Calculated properties

[r2SCAN meta-GGA] Zn2Ni6CN in P4/mmm, #123: closest Ni–C contact distance = 1.85 Å, closest Ni–N contact distance = 1.86 Å, closest Ni–Zn contact distance = 2.63 Å
[r2SCAN+rVV10] CeSb3S6 in P2_1/m, #11: closest Sb–S contact distance = 2.45 Å, closest Ce–S contact distance = 2.88 Å
[r2SCAN meta-GGA] PmSeO3Cl in Pnma, #62: closest Se–O contact distance = 1.67 Å, closest Pm–O contact distance = 2.29 Å, closest Pm–Cl contact distance = 2.81 Å
[r2SCAN+rVV10] KEuI3 in Cmcm: closest Eu–I contact distance = 3.20 Å, closest K–I contact distance = 3.48 Å
[r2SCAN meta-GGA] TiULiSe4 in Imma, #74: closest Li–Se contact distance = 2.54 Å, closest Ti–Se contact distance = 2.64 Å, closest U–Se contact distance = 2.83 Å
[r2SCAN meta-GGA] CoErH6 in R-3m, #166: closest Co–H contact distance = 1.50 Å, closest Er–H contact distance = 2.34 Å
[r2SCAN+rVV10] Mg2NaCs2H7 in I4/mmm, #139: closest Mg–H contact distance = 1.85 Å, closest Na–H contact distance = 2.75 Å, closest Cs–H contact distance = 2.90 Å
[r2SCAN+rVV10] Rb3Pr2HoTe6 in C2/m: closest Ho–Te contact distance = 3.10 Å, closest Pr–Te contact distance = 3.20 Å, closest Rb–Te contact distance = 3.60 Å